Simulation summary

Q: What does HSE06 give for the (112̄0) trigonal HfNbCSn surface [P3̄m1] (6.5 Å thin film) (remark: doubtful: it includes the strain energy of another functional's geometry)?
A: The specific surface energy is 2.23 J/m2.

Task: estimate the optB86b-vdW result for a two-dimensional crystal of trigonal HfZrNbS₆ [P312] (4L).
Answer: DOS within ~0.2 eV of EF 0.492 states/eV per atom

Q: What does vdW-DF3-opt1 give for CoCuIn3 [P3m1]?
A: The DOS within ~0.2 eV of EF is 0.390 states/eV per atom.

Q: What does rev-vdW-DF2 give for a neutral Hf-on-Te antisite (next to 3 Hf) in HfPtTe4 [P-3m1] (24-atom cell, from the pure elements) (remark: doubtful: it includes the strain energy of another functional's geometry)?
A: The formation energy is 3.81 eV.

Task: estimate the PBEsol result for the (001) surface of WV2O6 [P42/mnm] (17.2 Å film).
Answer: avg. NN distance rNN 1.899 Å, slab thickness d between the centres of the outermost atoms 15.64 Å and shortest nearest-neighbor distance 1.810 Å

Q: What does r2SCAN+D3(BJ) give for a two-dimensional crystal of monoclinic MgMoF₆ [C2/m] (2L)?
A: The ionization potential (IP) is 6.58 eV.

Task: estimate the TM result for the (010) monoclinic ordered AlP₀.₈As₀.₂ surface [Cm] (3.9 Å thin film).
Answer: EA 3.69 eV

Task: estimate the r2SCAN result for a Sb-on-As substitution (Sb_As) in tetragonal BaScAs [P4/nmm] (sublattice concentration 1/8).
Answer: DOS within ~0.4 eV of EF 0.904 states/eV per atom